formula & system & method & remark & initial-state O 1s core-level binding energy shift relative to the O average in the defect-free film [eV] & defect-induced initial-state shift in the O 1s binding energy of the same atom [eV] \\
\hline
low-density a-InGaZnO4 (ρ = 5.24 g/cm³) & O atom (bonded to 1 In, 1 Ga and 1 Zn; 3.97 Å from the defect) at an O vacancy (charge +2; the missing O was bonded to 1 In, 1 Ga and 1 Zn; nearest metals In at 2.2 Å, Zn at 2.7 Å, Ga at 2.8 Å, Zn at 3.0 Å and Zn at 3.2 Å) & r2SCAN & not checked against measurements; a learned potential made the glass; without the cell's charged background, about 0.2 eV higher per unit of positive charge; with the core hole its sign may differ & -0.08 & 0.03 \\